Calculations on BaSn2O5 (C2/m) with rigid-ion Morse (force field) (remark: without LO-TO splitting) yield a highest optical phonon frequency at Γ of 801 cm⁻¹.